crystal  space group  case  method  remark  result
one Cr atom on unsupported 1H-MoS2 monolayer at 6% biaxial tensile strain with a closest pair of S vacancies split between the two faces  -  -  RPBE on r²SCAN+rVV10 geometries  the same calculation in r2SCAN+rVV10 missed its lab check  E_ads at the most favorable site, referenced to the isolated atom, positive for binding 2.79 eV; saddle-point energy for passing through, measured from the free-atom limit -1.31 eV; energy relative to an adatom on the pristine sheet at its deepest site -1.34 eV; energy relative to an adatom on the pristine sheet at the transition state for passing through 0.14 eV
lone vanadium adatom on suspended monolayer 1H-WSe2 with one W vacancy and its entire first Se coordination shell of six atoms also vacant  -  -  rev-vdW-DF2 on r²SCAN+rVV10 geometries  the same calculation in r2SCAN+rVV10 missed its lab check; includes a lasting relaxation of the sheet; the empty opening is metastable  E_ads at the most favorable site, referenced to the isolated atom, positive for binding 6.80 eV; saddle-point energy for passing through, measured from the free-atom limit -5.92 eV; energy relative to an adatom on the pristine sheet at its deepest site -5.03 eV; energy relative to an adatom on the pristine sheet at the transition state for passing through -4.15 eV
Ru  P63/mmc  C-P pair (interstitial C and P on Ru's site), 96-site supercell, 1.71 Å apart, sharing no host neighbours, C beside 3 Ru  PBEsol on rescaled r²SCAN geometries  not checked against measurements; the interaction reaches far, so further shells and periodic images may matter  binding energy E_b (positive values indicate an attractive interaction) 0.103 eV
Mo  Im-3m  Mg-C pair (Mg on Mo's site and interstitial C), 108-site supercell, 3.50 Å apart, sharing 2 host neighbours, C beside 6 Mo  RPBE on rescaled r²SCAN geometries  not checked against measurements; the interaction reaches far, so further shells and periodic images may matter  binding energy E_b (positive values indicate an attractive interaction) 0.219 eV
NiSi  Pnma  C-O pair (C off-centre on a vacant Ni site and O off-centre on a vacant Ni site), MnP type structure, 96-site supercell, 2.54 Å apart, on lattice sites 2.65 Å apart, sharing 1 host neighbour, C beside 4 Si, O beside 3 Si  RPBE on rescaled r²SCAN geometries  not checked against measurements; may include binding to the vacancies beside the guests; the interaction reaches far, so further shells and periodic images may matter  binding energy E_b (positive values indicate an attractive interaction) 1.351 eV
single Cd atom on free-standing monolayer 1H-WS2 with a V_WS3 vacancy complex (one W and three neighbouring S, cut from the upper face)  -  -  RPBE on r²SCAN+rVV10 geometries  the same calculation in r2SCAN+rVV10 missed its lab check  E_ads at the most favorable site, referenced to the isolated atom, positive for binding -0.02 eV; saddle-point energy for passing through, measured from the free-atom limit 0.61 eV; energy relative to an adatom on the pristine sheet at its deepest site -0.13 eV; energy relative to an adatom on the pristine sheet at the transition state for passing through 0.46 eV
individual Y atom on a free-standing 1H-MoSe2 membrane with a hole of one Mo atom and the six Se atoms bonded to it  -  -  HSE06+rVV10 on r²SCAN+rVV10 geometries  the same calculation in r2SCAN+rVV10 missed its lab check; the empty opening is metastable  E_ads at the most favorable site, referenced to the isolated atom, positive for binding 7.88 eV; saddle-point energy for passing through, measured from the free-atom limit -7.71 eV; energy relative to an adatom on the pristine sheet at its deepest site -5.80 eV; energy relative to an adatom on the pristine sheet at the transition state for passing through -5.63 eV
1H-MoTe2 monolayer, free-standing, with one top-side Te point vacancy and one Ca atom  -  -  RPBE on r²SCAN+rVV10 geometries  the same calculation in r2SCAN+rVV10 missed its lab check  E_ads at the most favorable site, referenced to the isolated atom, positive for binding 2.87 eV; saddle-point energy for passing through, measured from the free-atom limit 1.06 eV; energy relative to an adatom on the pristine sheet at its deepest site -2.42 eV; energy relative to an adatom on the pristine sheet at the transition state for passing through 1.52 eV
cubic Cu  No. 225  Ni_Cu-B_i pair, 108-site supercell, 1.84 Å apart, sharing 4 host neighbours, B beside 5 Cu  r2SCAN meta-GGA  not checked against measurements; the lone B has another site of nearly the same energy  binding energy E_b (positive values indicate an attractive interaction) 0.467 eV
one F atom on free-standing monolayer h-BN with a 21.8° tilt grain boundary of pentagons and heptagons containing N–N bonds  -  the relaxed defect's two sides differ, and one is called the upper  r²SCAN+rVV10  barely checked against measurements  adsorption energy E_ads at the most favourable site (referenced to the free atom, positive means bound) 3.15 eV; deepest-site binding energy relative to ½ F2 (negative if favourable) -2.31 eV; deepest-site energy referenced to an adatom on the defect-free sheet -1.52 eV
Ir  Fm-3m  Mn-H pair (Mn on Ir's site and interstitial H), 108-site supercell, 1.98 Å apart, sharing 4 host neighbours, H beside 5 Ir  RPBE on rescaled r²SCAN geometries  not checked against measurements  binding energy E_b (positive values indicate an attractive interaction) 0.146 eV
one C atom on free-standing graphene with a divacancy  -  -  HSE06-D3(BJ) on r²SCAN+rVV10 geometries  barely checked against measurements; a lower site may be missing  adsorption energy E_ads at the most favourable site (referenced to the free atom, positive means bound) 8.12 eV; deepest-site energy referenced to an adatom on the defect-free sheet -7.15 eV